Simulation summary

amorphous In-Zn oxide (In:Zn = 2:1), Zn atom (bonded to 4 O at 1.89 to 2.06 Å), defect-free, quenched sample 4
functional: r2SCAN with semicore states
remark: such values missed their lab check; a learned potential made the glass
C_Q (e²qQ/h) of ⁶⁷Zn: 25.2 MHz

Si0.5Ge0.5(100)-(2×1), with one F on each dimer atom, etch step (*GeF)(*Si)2SiF + H(g) → (*Si)2SiHF + *GeF• (H• breaking the Si-Ge dimer bond, from the Si side), at a site with one Si that starts bonded to F at 1.60, Si at 2.35, Si at 2.36 and Ge at 2.47 Å, whose 2.47 Å bond breaks, 1.22 nm² cell
functional: HSE06-D3(BJ)//r2SCAN+rVV10 with a ωB97M-V cluster correction
remark: not checked against measurements; one random arrangement of the alloy
E_rxn (product minus isolated reactants): -1.92 eV

B4 ZnO, N_O–Si_Zn complex, charge +1, Cs symmetry, local vibrational mode: the 10th highest of 10, in a phonon gap
functional: DFT-r2SCAN
fraction of the mode's kinetic energy localized on the defect's Si atom: 0.17
KE(O)/KE(mode) for O at 1.69 Å from defect Si (maximum over 3 such atoms): 0.14
fraction of the mode's kinetic energy on an O atom 1.69 Å from the defect's Si (2nd largest fraction among 3 such atoms): 0.13
fractional contribution to the mode's kinetic energy from the 3rd largest contributor of 3 oxygen atoms 1.69 Å from the defect's silicon: 0.10
fraction of the mode's kinetic energy on a Zn atom 1.99 Å from the defect's N atom (larger fraction of 2 such atoms): 0.09
kinetic energy fraction of the mode localized on the smaller contributor of the 2 Zn neighbors at 1.99 Å from the defect N: 0.08

cubic GaAs, Se_As–V_Ga complex, charge -1, spin 1/2, about Cs symmetry, nucleus: As with 4 Ga at 2.45 to 2.49 Å, 4.17 Å from the atom with the most spin, mean of 2 alike
functional: DD-PBE0 on HSE06 geometries
remark: probably depends on the cell's size; the isotropic part lacks core polarization
Fermi contact hyperfine constant of ⁷⁵As: 14.5 MHz
⁷⁵As dipolar hyperfine coupling A_dip (A∥ = A_iso + 2A_dip): 15.9 MHz

amorphous mixed oxide of indium, gallium and zinc in the atomic proportions 2:1:3, O atom (bonded to 2 In and 2 Zn; 3.02 Å from the defect) at interstitial H (charge +1; as a hydroxyl; nearest metals Zn at 2.4 Å, In at 2.5 Å, Zn at 2.7 Å, In at 2.7 Å and Ga at 3.0 Å)
functional: DFT-r2SCAN
remark: not checked against measurements; a learned potential made the glass; includes a lasting rearrangement of the glass; without the cell's charged background, about 0.2 eV higher per unit of positive charge; with the core hole its sign may differ
initial-state oxygen 1s core-electron binding energy minus its mean value in the film without defects: 0.17 eV
initial-state ΔBE(O 1s) vs. the same atom without the defect: 0.01 eV

gaseous MoCpH(CO)2, name: dicarbonyl(cyclopentadienyl)hydridomolybdenum
functional: G0W0@ωB97X-D3(BJ)//ωB97X-D3(BJ)
remark: not checked against measurements; a ground state's spin is unsure
binding energy of occupied level 1 counted down from the HOMO, degenerate levels counted once: 7.4 eV
binding energy of occupied level 2 counted down from the HOMO, degenerate levels counted once: 9.7 eV
binding energy of occupied level 3 counted down from the HOMO, degenerate levels counted once: 10.0 eV
binding energy of occupied level 4 counted down from the HOMO, degenerate levels counted once: 10.5 eV
binding energy of occupied level 5 counted down from the HOMO, degenerate levels counted once: 13.4 eV
binding energy of occupied level 6 counted down from the HOMO, degenerate levels counted once: 13.7 eV

isolated Cu adatom on 2 ML of pseudomorphic Ag on Ru(0001)
functional: RPBE
remark: not checked against measurements; the search for paths was incomplete; a lower site may have been missed; the adatom is metastable, as it's lower once it enters or rearranges the surface; it may sink or react before it hops; the added element's arrangement is assumed
activation energy for adatom exchange with a surface atom: 0.308 eV

orthorhombic Si₂CN₄ (space group Aea2), Ruᵢ
functional: DD-RSH-CAM
remark: a lower state may be missing; this method missed its lab check on levels
full width at half maximum of the emission band at room temperature for hole capture at charge 0: 0.87 eV

amorphous In-Zn oxide (In:Zn = 1:5), Zn atom (bonded to 4 O; 3.48 Å from the defect) at an O vacancy (charge 0; the missing O was bonded to 4 Zn; nearest metals Zn at 1.6 Å, Zn at 1.7 Å, Zn at 1.8 Å, Zn at 2.5 Å and In at 3.0 Å)
functional: HSE06 on r2SCAN geometries
remark: such values missed their lab check; a learned potential made the glass; it may ionize in a larger cell; the sign means little, as η is near 1
C_Q (e²qQ/h) of ⁶⁷Zn: -17.8 MHz

a-SiO₂ (4.1 OH/nm²), band of the bend of OH bonded to Si (mixed with the motion of the slab's own bonds; the 3rd highest in wavenumber of 3 such; one mode per cell) at the reacting site before the step O-H* + O-Hf(OH)3* → (O)2Hf(OH)2* + H2O (earlier: HfCl4 binds at O-H and loses Cl as HCl, then H2O replaces the grafted group's Cl with OH, releasing HCl (three times)), 1.5 nm² cell
functional: r2SCAN+rVV10
remark: not checked against measurements; one small patch, and a learned potential made the glass
IR intensity per cell from the dynamic dipole normal to the surface: 54 km/mol

bare monoclinic ZrO2(-111), ordered monolayer of the thiol C12H23F3S (R-SH → RS* + H*, R = 12,12,12-trifluorododecyl, H* on a surface anion), 2.25 molecules per nm², 1 per cell
functional: optB88-vdW on rev-vdW-DF2 geometries
remark: this kind of calculation missed its lab check; such changes were mostly too negative
work function shift ΔΦ on coating (vacuum-level step, excluding band bending): -0.33 eV

clean β-Si₃N₄(0001) surface, N atom (bonded to 2 C and Ta, and to Si of the surface; N-C 1.49 to 1.50 Å, N-Ta 2.38 Å, N-surface Si 1.85 Å) of intact adsorbed Ta(NMe2)5, coverage 0.67 per nm²
functional: PBEsol ΔSCF on r2SCAN+rVV10 geometries
remark: its lab check passed, but had no case like this; the surface is metastable, as it has a lower form; at best metastable, as a reacted form is lower
EB(N 1s) (adsorbate-free surface E_vac = 0, calibrated to one experimental line): 405.04 eV
N 1s core-level shift with respect to the substrate line: 2.23 eV